First-principles data

Task: estimate the DFT (r2SCAN) result for orthorhombic SBT [Cmc21] (remark: without LO-TO splitting).
Answer: top optical phonon 922 cm-1

Task: estimate the DFT (r2SCAN) result for PbFCl-type PrOCl [P4/nmm] (remark: without LO-TO splitting).
Answer: top optical phonon 479 cm-1

Task: estimate the DFT (r2SCAN) result for Mn3Ge [Pmmn] (remark: without LO-TO splitting).
Answer: top optical phonon 259 cm-1

Q: What does r2SCAN+rVV10 give for triclinic PS2Se2Y [P-1] (remark: without LO-TO splitting)?
A: The top optical phonon is 535 cm-1.